Computed values

Compound & Space group & Theory & Bulk modulus [GPa] \\
\hline
Ti$_4$Ru$_2$RhBi$_2$ & I4/mmm, no. 139 & r²SCAN & 65 \\
GeSi$_2$ & Pbam, no. 55 & r²SCAN+rVV10 & 86 \\
Sr$_2$Cu$_2$ThS$_5$ & C2/m, no. 12 & r²SCAN & 52 \\
Hf2Ta13Hg3 & Cmm2 & r²SCAN & 154 \\
Li$_2$Mg$_2$Hf$_3$N$_6$ & R-3m, no. 166 & r²SCAN & 174 \\
Rh$_3$Zn$_4$ & R-3, no. 148 & r²SCAN & 181 \\
CuGa$_5$S$_8$ & P-42m, no. 111 & r²SCAN+rVV10 & 56 \\
NiIr$_2$Sn$_3$ & Cmmm, no. 65 & r²SCAN & 158 \\
Cs$_3$TlCl$_4$ & P4/mmm, no. 123 & r²SCAN+rVV10 & 23 \\
SrY$_4$O$_6$ & Cmcm, no. 63 & r²SCAN & 135 \\
LiZr$_3$Pd$_2$N & P4/mmm, no. 123 & r²SCAN & 136 \\
Pd$_2$GeP & Pmc2$_1$, no. 26 & r²SCAN & 129 \\